Simulation summary

*N2H4 → *NH2NH + *H on C2H5*-precovered Ru(10-15), 5.9 C2H5* nm⁻², simulation cell of 1.35 nm² in the surface plane / harmonic transition-state theory on RPBE//rev-vdW-DF2 (remark: the layer has a lower arrangement that the search missed; the barrier may be too high, as the path starts above the reactants' lowest state; the search may have missed a lower arrangement of the layer; any barrier to entering the layer is left out) / log10(reaction probability per collision from the gas) at 300 °C, site blocking by the layer ignored: -15.4
H-terminated Si(100)-(2×1) (one H per dimer atom), etch step (*Si)2(*SiH)Si(OCH3) + HCl(g) → (*Si)2SiCl(OCH3) + *SiH2 (HCl breaking the Si-Si dimer bond), periodic slab with a lateral area of 1.18 nm² / HSE06-D3(BJ)//r2SCAN+rVV10 with a ωB97M-V cluster correction (remark: r2SCAN+rVV10 missed its lab check on barriers) / forward barrier from the adsorbed state: 1.52 eV / transition state energy E_TS referenced to the free reactants: 1.20 eV / reverse barrier height: 2.32 eV
amorphous indium gallium oxide with an atomic In:Ga ratio of 1:1, Ga atom (neighbours O at 1.81, 1.84, 1.88 and 1.89 Å; nearest metal Ga at 3.18 Å; 2.4 Å from the defect) at interstitial H (charge +1; as a hydroxyl; nearest metals Ga at 2.4 Å, Ga at 2.7 Å, In at 2.8 Å, In at 2.8 Å and In at 2.8 Å) / HSE06 ΔSCF on r2SCAN geometries (remark: not checked against measurements; a learned potential made the glass; without the cell's charged background, about 0.2 eV higher per unit of positive charge) / Ga 2p XPS binding energy shift vs. the mean over Ga atoms in the defect-free film: 0.47 eV
chd adsorbed on Ir(100), chd: 1,3-cyclohexadiene / rev-vdW-DF2 (remark: this method missed its lab check on binding energies) / ΔG_ads (harmonic approximation, 200 °C, 10 Pa): -1.60 eV / ΔG_ads (harmonic approximation, 300 °C, 10 Pa): -1.31 eV / ΔG_ads (harmonic approximation, 400 °C, 10 Pa): -1.02 eV
InGaAs2, recoiling Ga atom, CuAu-type ordered zinc blende, 4-fold As coordination, 144-atom cell, T = 0 K, PKA direction [-0.75 1 0.93] at 65° to the closest bond, passing 2.0 Å from the In atom 3.6 Å ahead, one MD run, PKA energy 8.29 eV / PBEsol on r2SCAN geometries (remark: not checked against measurements) / max. PE over trajectory frames (perfect lattice taken as zero): 6.13 eV
Al(acac)(CH3)2 adsorbed on Cu(111), acac: acetylacetonate / detailed balance with unit sticking on r2SCAN+rVV10//rev-vdW-DF2 (remark: the same calculation in rev-vdW-DF2 missed its lab check on binding energies) / base-10 logarithm of the desorption rate constant in s⁻¹ at 200 °C: 7.4 / base-10 logarithm of the desorption rate constant in s⁻¹ at 300 °C: 9.0 / base-10 logarithm of the desorption rate constant in s⁻¹ at 400 °C: 10.1
elementary step Al(CH3)2Cl* → Al(CH3)2* + Cl* on the Al termination of Al3Ta(110) at 5.7 nm⁻² I precoverage, simulation cell of 1.4 nm² in the surface plane / harmonic transition-state theory on rev-vdW-DF2 (remark: this method missed its lab check on clean surfaces' barriers; the layer rearranges into a higher form than its reference, and a lower one may exist; may be too fast, as any rise to the separated fragments isn't counted) / log10 of the forward rate constant in s⁻¹ at 200 °C: 5.4 / log10 of the forward rate constant in s⁻¹ at 300 °C: 6.6 / log10 of the forward rate constant in s⁻¹ at 400 °C: 7.4
an antiparallel bilayer of MgCl2 on GaS in AbbA CbA stacking, sites lettered from the bottom, anions in capitals, strained to a common lattice / HSE06 on r2SCAN+rVV10 geometries (remark: not checked against measurements) / calculated bandgap: 3.20 eV
reaction SiH3CH3* → CH3* + SiH3* on Si-terminated PtSi(011) (axes b < a < c) precovered with 17.7 Pt per nm², simulation cell of 1.58 nm² in the surface plane / RPBE//rev-vdW-DF2 (remark: only an estimate, as no saddle converged) / transition-state level on the energy profile, with the gas-phase reactant as zero: 1.15 eV
TaC (Fm-3m), free-standing 1.74 nm thick (110) film, 11 atomic layers / r2SCAN meta-GGA / relaxed interlayer distance between layers 1 and 2 from the top: 1.423 Å / relaxed interlayer distance between layers 2 and 3 from the top: 1.643 Å / relaxed interlayer distance between layers 3 and 4 from the top: 1.583 Å
shorted thin-film capacitor of wurtzite-structured Ga0.67Sc0.33N(0001) with Si-terminated CoSi2(111) as top and bottom electrodes, thickness 8 cation planes, zigzag-ordered alloy, fluorite-type CoSi2 electrode strained to the film, abrupt single-domain model / r2SCAN+rVV10 (remark: not checked against measurements) / zero-field out-of-plane polarisation of the structure at the film centre, referenced to the layered hexagonal structure: 117.9 μC cm⁻² / electric flux density D at mid-thickness of the film: 119.9 μC cm⁻² / mid-film ε_⊥ (vs. bulk clamped to the film's in-plane lattice): 0.3 % / avg. out-of-plane polar cation–anion offset (bulk): 0.58 Å
the intermediate in the aqueous cleavage of the Si-Si bond of SiH(SiH3)F-SiH3 (a cluster model of silicon) by water (helped by NH3), 3 further explicit waters, etchant at 1 mol/L, associative path; at this point: adduct / ωB97M-V/SMD//B3LYP-D4 / Si-Si Wiberg bond order (bond to the leaving group): 0.95 / IAO net charge q(Si) of the central atom: 0.74 e / intrinsic atomic orbital (IAO) charge of the departing silicon: 0.32 e / WBI of the newly formed Si–O bond: 0.55